Task: estimate the r²SCAN result for the GaGd2Hf3N3(130) surface (Cmcm).
Answer: WF 3.2 eV

Experimentally, ZrTiO4 (Pbcn) has a formation enthalpy of -2024.1 kJ/mol (298 K).
Q: What does r²SCAN+U give for ordered Zr0.5Ti0.5O2 (C2/c)?
A: The ΔEf is -3.6 eV per atom.

Task: estimate the r²SCAN result for the Ba3Bi4Br8I4Sr9(111) surface (C2/m).
Answer: surface formation energy 0.2 J/m2

Q: What does r²SCAN give for Ga4In2Ni2Pt (P-3m1)?
A: The modulus of rigidity is 37 GPa and the Young's modulus of elasticity is 99 GPa.

Q: What does HSE give for K2S4ZnZr (Cm)?
A: The calculated minimum direct band gap is 1.91 eV and the calculated band gap including spin-orbit coupling is 1.91 eV.

Q: What does r²SCAN give for NbSn6Y6Zr3 (P312)?
A: The ΔEf is -0.7 eV per atom.

Task: estimate the r²SCAN result for barium pyroborate (Ba2B2O5) (P-1).
Answer: calculated bandgap 4.5 eV

Q: What does r²SCAN+rVV10 give for CsInLa4Te4 (R-3m)?
A: The magnetization M is 0.0 μ_B/atom.